Simulation summary

Compound	Symmetry	Case	Method	Remark	Result	measured
BaAgZn2	R-3m	neutral Zn-on-Ag antisite, 32-atom cell	r²SCAN	-	mean outward shift of the defect site's first shell of neighbours -0.046 Å; largest shift of a host atom 0.046 Å	-
Hg2SeTe	Pmn2_1	-	r²SCAN	-	volume 33 Å³/atom	-
intermetallic Ru2PtGa4	I4/mmm	Ir dopant on a Pt site, sublattice concentration 1/4	r²SCAN	-	lattice constant a 5.920 Å; lattice constant c 6.046 Å; mean distance from the doped site to its 8 nearest neighbours 2.549 Å; change in volume per atom -0.465 %	-
intermetallic Rh2Ni3	-	(0001) thin film, approx. thickness: 10 Å, orientation: {111} (parent cubic basis), substitution: Pt for outermost Ni	HISS	-	density of states within about 0.2 eV of the Fermi level 0.525 states/eV per atom	-
Cs2PdI2Cl4	I4/mmm	(100) slab, film thickness 16.1 Å	HISS	-	calculated band gap 2.4 eV	-
intermetallic Ta2NbW5	Pmm2	neutral W antisite on the Ta site (12-fold site), supercell size: 32 atoms	GGA-PBEsol	-	density of states within about 0.4 eV of the Fermi level 0.756 states/eV per atom	-
Al6Ge5	R-3c	Au substituting for Ge (6-fold site), 1 in 20	rMS-RPBEl	doubtful: it includes the strain energy of another functional's geometry	substitution energy -0.3 eV	-
intermetallic HfPt3Pd4	Immm	(010) slab, film thickness 6.0 Å	HSE	-	work function 4.8 eV	-
Ga3B5N4As4	Cm	-	HSE12s	doubtful	density of states within about 0.4 eV of the Fermi level 0.093 states/eV per atom	-
cubic Rb3Bi	-	(110) slab, film thickness 6.3 Å	GGA-PBEsol	-	ionization energy 2.2 eV	-
intermetallic CoCu4Al5	C2/m	-	DFT-LDA	-	density of states within about 0.2 eV of the Fermi level 0.331 states/eV per atom	-
SrTaNO2	I4cm	neutral O vacancy, supercell size: 40 atoms	SCAN	-	calculated widest gap near the Fermi level 1.205 eV; calculated gap between filled and empty levels 0.396 eV	undoped SrTaNO2 (I4/mcm): optical gap = 2.1 eV (powder, diffuse reflectance onset)
intermetallic Ca4Cu	Pm-3m	Au dopant on a Cu site, sublattice concentration 1/8	GGA-PBEsol	-	substitution energy -1.5 eV	-
wurtzite-stannite Cu2ZnSiSe4	-	As dopant on a Si site, sublattice concentration 1/4	vdW-DF2	doubtful: it includes the strain energy of another functional's geometry	substitution energy 1.4 eV	-
Nb2GaC MAX phase	P6_3/mmc	Mn dopant on a Nb site, sublattice concentration 1/16	GGA-PBEsol	-	density of states within about 0.4 eV of the Fermi level 0.434 states/eV per atom; spin polarisation near the Fermi level 2.20 %; net spin moment of the cell 1.829 μB; largest spin moment on one atom 1.758 μB	-
intermetallic BaIr2RhGa4	R-3m	-	HSE12	-	density of states within about 0.4 eV of the Fermi level 0.288 states/eV per atom	-
Ta3O7F	Cmmm	(010) slab, film thickness 5.3 Å	r²SCAN	-	calculated smallest direct gap 2.918 eV	-
intermetallic Ba2MgCu2	P4/mbm	-	r²SCAN+SOC	-	density of states within about 0.4 eV of the Fermi level 0.672 states/eV per atom	-
Zn2In3	-	(100) film, about 11 Å thick, with Al for the outermost In	r²SCAN	-	work function 4.4 eV	-
Pb2CGe	R3m	(11-20) slab, film thickness 6.1 Å	r²SCAN	-	work function 3.3 eV	-
β-NbPt3	-	Bi dopant on a Nb site (site 2 of 2), sublattice concentration 1/8	HSE	-	density of states within about 0.4 eV of the Fermi level 0.324 states/eV per atom	-
intermetallic FeCoNi	Pnma	(001) slab, film thickness 11.2 Å	GGA-PBEsol	-	work function 4.3 eV	-
SrLaF5	P4/mmm	-	HSE06+BSE	doubtful	binding energy of the lowest direct exciton 1.587 eV; energy of the lowest bright exciton 6.214 eV; refractive index at 589 nm with excitons 1.607	-
vanadium oxide (VO)	P4/nmm	(001) slab, film thickness 17.9 Å	LDA+SOC	doubtful: it includes the strain energy of another functional's geometry	surface energy 0.4 J/m2	-